Simulation summary

DFT (r2SCAN) run on ZrCoSi (Pnma, orthorhombic) finished: distance from Si to its farthest first-shell neighbor = 2.768 Å
DFT (r2SCAN) run on MnCo2InN (P4/mmm, tetragonal), uniaxial ε_[001] = +1.6%, ε⊥ = 0 finished: net magnetic moment μ = 1.1 μ_B/atom
hybrid DFT (HSE06) run on La6As2P3Te (C2/m, monoclinic) finished: calculated energy gap = 0.0 eV
DFT (r2SCAN) run on In2VF6 (C2/m), spins ferromagnetic finished: maximum spin magnetic moment on a single atom = 1.089 μ_B
DFT-PBEsol run on Sc2MnNi3 (Cmmm), +0.8% uniaxial strain along [001] finished: distance from Ni to its farthest first-shell neighbor = 3.213 Å, mean transverse strain ε_trans = -0.357 %
PET-OMat-S+D3(BJ) (machine-learned potential) run on ordered CdAs0.75P1.25 (P1, triclinic) finished: V/N = 25 Å³ per atom
CAM-B3LYP+SOC run on BaSr2Bi2O6 (I4/mmm, tetragonal) finished: calculated energy gap = 3.4 eV
hybrid DFT (HSE06) run on ordered Sr0.5Ca0.5SO4 (R-3, rhombohedral), uniaxial ε_[0001] = +1.6%, ε⊥ = 0 finished: electron band mass = 0.49 m_0
DFT (r2SCAN) run on FeBi2O6 (Pnnm, orthorhombic), pressure: 10 GPa finished: density of electronic states g(E) within roughly 0.4 eV on either side of the Fermi level = 0.276 states/eV per atom, spin polarisation near the Fermi level = -8.19 %, maximum spin magnetic moment on a single atom = 1.337 μ_B
PET-OMat-S (machine-learned potential) run on LaCoIn6 (P4/mmm) finished: modulus of rigidity (Hill average) = 28.66 GPa, VRH Young's modulus = 74.41 GPa, elastic stiffness constant C11 = 94.15 GPa, elastic stiffness constant C12 = 41.38 GPa, elastic stiffness constant C13 = 43.61 GPa, elastic stiffness constant C33 = 108.6 GPa
DFT-PBEsol run on Zr3Bi2Sb (Cmcm, orthorhombic), [010] axis strained uniaxially by -3% finished: density of electronic states g(E) within roughly 0.4 eV on either side of the Fermi level = 0.652 states/eV per atom, uniaxial normal stress (compression negative) = -5.735 GPa
PET-OMat-S (machine-learned potential) run on Ru6Cu2IrCo6 (Cm, monoclinic), [001] axis strained uniaxially by +1.6% (remark: not the ground state) finished: V/N = 13 Å³ per atom
MACE-MPA-0 (machine-learned potential) run on Ru7GeSi6 (P4/mmm) finished: elastic stiffness constant C44 = 84.63 GPa, Poisson's ratio from the Hill-averaged bulk and shear moduli = 0.336, polycrystalline longitudinal sound velocity = 7.146 km/s, transverse sound velocity vt of the polycrystalline aggregate = 3.550 km/s, Debye temperature ΘD from the average sound velocity = 507.2 K
PBE0 run on Pb2Y2ZnW2O12 (R-3, rhombohedral), ε_biax = +1% in the (0001) plane finished: calculated energy gap = 4.5 eV
rev-vdW-DF2 run on CrPS4, sheet finished: VBM depth below vacuum = 5.8 eV
DFT-PBEsol run on alpha-NaHg, pressure: 2 GPa finished: density of electronic states g(E) within roughly 0.4 eV on either side of the Fermi level = 0.375 states/eV per atom
hybrid DFT (HSE06) run on MnAgIn2Te4 (I-42m, tetragonal), ε_biax = -1.5% in the (001) plane finished: calculated energy gap = 0.0 eV
optB88-vdW run on HfZrTi2V2Ru2 (P-4m2) (remark: doubtful: it includes the strain energy of another functional's geometry) finished: formation energy = -0.3 eV atom⁻¹
MS2 run on Ta2W7 (P-3m1) (remark: doubtful: it includes the strain energy of another functional's geometry) finished: formation energy = -0.1 eV atom⁻¹
B3PW91 run on kaliochalcite (KH3Cu2S2O10) finished: maximum spin magnetic moment on a single atom = 0.753 μ_B
LDA (VWN) run on FePt2Ni (P4/mmm), -0.75% biaxial strain in the (001) plane finished: net magnetic moment μ = 1.1 μ_B/atom
SCAN run on Al7PSb6 (I-4m2, tetragonal), [100] axis strained uniaxially by +1% finished: calculated energy gap = 1.0 eV
PBEsol+SOC run on UCo6Ge6 (P6/mmm, hexagonal) (remark: doubtful) finished: net magnetic moment μ = 0.0 μ_B/atom
r²SCAN+D3(BJ) run on C6H3I3 (P2_12_12_1, orthorhombic), pressure: 3 GPa finished: calculated energy gap = 2.9 eV